With r2SCAN meta-GGA, we obtain for Cl substituting for Co at the coincidence interface of B20 CoSi(001) with Ti-terminated TiN(111) (one solute atom per 1.15 nm², matched at 6:15 surface cells, rotated by 0°, TiN strained by 1.5% and -2.4%) (remark: this method missed its lab check; an idealized interface, with no sites tried inside the TiN; the host has moments that may be an artifact; the interface was relaxed in a higher electronic state; the conductor would break within itself first) a Rice-Wang change in the work of separation per solute atom (negative if embrittling) (solute on the CoSi fracture surface) of -3.83 eV and a change in the work of separation per area (solute on the CoSi fracture surface) of -0.53 J/m².
With RPBE, we obtain for CuAl2 (θ phase) (211) twin boundary with Co on Al sites (one solute atom per 0.74 nm²) (remark: not checked against measurements) a Rice-Wang change in the work of separation per solute atom (negative if embrittling) (solute left where the cleavage finds it) of 2.30 eV.
Calculations on Cu impurity at the Σ9 (114)[1-10] symmetric tilt grain boundary in body-centered cubic Mo (one solute atom per 0.84 nm²) with r2SCAN meta-GGA (remark: only its sign was checked against measurements) yield a Rice-Wang change in the work of separation per solute atom (negative if embrittling) (solute left where the cleavage finds it) of -0.47 eV and a change in the work of separation per area (solute left where the cleavage finds it) of -0.09 J/m².
Calculations on S substituting for Co at the coincidence interface of Si-terminated CoSi2(111) with two sheets of graphene (one solute atom per 1.10 nm², matched at 3:7 surface cells, rotated by 10.9°, graphene strained by 0.1% and 0.1%) with r²SCAN+rVV10 (remark: the same calculation in r2SCAN missed its lab check; an idealized interface, with no sites tried inside the graphene) yield a Rice-Wang change in the work of separation per solute atom (negative if embrittling) (solute on the graphene fracture surface) of 4.04 eV and a change in the work of separation per area (solute on the graphene fracture surface) of 0.59 J/m².
Calculations on tin at the coincidence-lattice interface of copper (111) with the titanium-terminated (111) face of TiN (one solute atom per 0.66 nm², matched at 4:3 surface cells, rotated by 30°, TiN strained by -2.4% and -2.4%) with RPBE (remark: the same calculation in r2SCAN missed its lab check; an idealized interface, with no sites tried inside the TiN; the conductor would break within itself first) yield a Rice-Wang change in the work of separation per solute atom (negative if embrittling) (solute on the TiN fracture surface) of -0.94 eV.
With RPBE, we obtain for K at the Σ7 (321)[-111] symmetric tilt grain boundary in fcc Au (one solute atom per 0.95 nm²) (remark: only its sign in r2SCAN was checked against measurements) a Rice-Wang change in the work of separation per solute atom (negative if embrittling) (solute at its most stable site on either fracture surface) of -1.58 eV.
Calculations on interstitial N at the coincidence interface of C54 TiSi2(001) with Ti-terminated TiN(111) (one solute atom per 1.38 nm², matched at 7:19 surface cells, rotated by 4.2°, TiN strained by -3.1% and -3.6%, with a the shortest axis and c the longest) with r2SCAN meta-GGA (remark: this method missed its lab check; an idealized interface, with no sites tried inside the TiN; may not be fully relaxed; the host has moments that may be an artifact; the interface was relaxed in a higher electronic state; the conductor would break within itself first) yield a Rice-Wang change in the work of separation per solute atom (negative if embrittling) (solute on the TiN fracture surface) of -0.72 eV and a change in the work of separation per area (solute on the TiN fracture surface) of -0.08 J/m².
With GGA-PBEsol, we obtain for interstitial H at the coincidence interface of RuAl(110) with Ti(0001) (one solute atom per 1.26 nm², matched at 10:18 surface cells, rotated by 5.3°, Ti strained by -2.2% and -4.2%) (remark: the same calculation in r2SCAN missed its lab check; an idealized interface, with no sites tried inside the Ti; the conductor would break within itself first) a Rice-Wang change in the work of separation per solute atom (negative if embrittling) (solute on the Ti fracture surface) of -0.63 eV.